TiV2O5(001) (space group Cmcm), 14.6 Å film | HSE06 | surface energy: 1.15 J/m²
Sn2CaBaO6 (space group Pmn21), neutral O vacancy (V_O) (site 1 of 4), 40-atom cell, from the pure elements | r2SCAN | formation energy: 4.48 eV
Zn3Mg4(10-11) (space group P63/m), 7.7 Å film | PET-OMat-S (machine-learned potential) | surface energy: 0.68 J/m²
RuTa2 (space group P-3m1), Nb at the Ta position (Nb_Ta) (next to 5 Ru and 3 Ta), 1 in 24 | r2SCAN | lattice constant a: 4.525 Å | lattice constant c: 5.521 Å | mean distance from the doped site to its 8 nearest neighbours: 2.774 Å | change in volume per atom: 0.039 %